[HSE06 on r2SCAN geometries] amorphous InGaZnO4, Ga atom (bonded to 5 O; to 4 O without the defect; 3.48 Å from the defect) at an O vacancy (charge +2; the missing O was bonded to 1 In and 3 Zn; nearest metals Zn at 2.0 Å, In at 2.2 Å, Zn at 2.4 Å, Zn at 2.7 Å and Zn at 3.3 Å) (remark: such values missed their lab check; a learned potential made the glass; includes a lasting rearrangement of the glass; the sign means little, as η is near 1): ⁷¹Ga quadrupolar coupling constant C_Q = -16.2 MHz